MgPb2TeO6 (space group Fm-3m) was studied in DFT (r2SCAN), where its ΔHf equals -1.62 eV/atom.
Within DFT (r2SCAN), Sn2Si3CGe4 (space group R3m) (remark: doubtful: it includes the strain energy of another functional's geometry) is found to have a ΔHf of 0.41 eV/atom.
tungsten mononitride (space group #194) was studied in optB88-vdW, where its ΔHf equals -0.39 eV/atom. Measurements on WN (phase not stated) find a formation enthalpy of -24 kJ/mol.
Within DFT-PBEsol, Fe2Co3Ni3 (space group P-4m2) is found to have a ΔHf of -0.04 eV/atom.
Within PET-OMAD-S (machine-learned potential), Ag6 Cl5 I1 (space group #65) is found to have a ΔHf of -0.38 eV/atom.
Within DFT (LDA), ordered Zr0.5Ti0.5SeTe (space group #10) (remark: doubtful: it includes the strain energy of another functional's geometry) is found to have a ΔHf of -1.01 eV/atom.
Within PBE+U, Li4 O10 Ti1 V3 (space group #115) is found to have a ΔHf of -2.64 eV/atom.
Fe2 Ni3 Pt2 (space group #139) was studied in DFT-PBEsol (remark: doubtful: it includes the strain energy of another functional's geometry), where its ΔHf equals -0.03 eV/atom.
barium iron niobate (space group #123) (moments aligned ferromagnetically) was studied in DFT-PBE, where its ΔHf equals -2.53 eV/atom.
Within DFT (LDA), Mo2 S8 Ta1 W1 (space group #156) (remark: doubtful: it includes the strain energy of another functional's geometry) is found to have a ΔHf of -1.10 eV/atom.
Within PET-OMat-S (machine-learned potential), C2 Ca1 Hf1 Ni2 (space group #115) is found to have a ΔHf of -0.28 eV/atom.
Within DFT-PBEsol, Al4 Cu1 Ru1 (space group #65) is found to have a ΔHf of -0.35 eV/atom.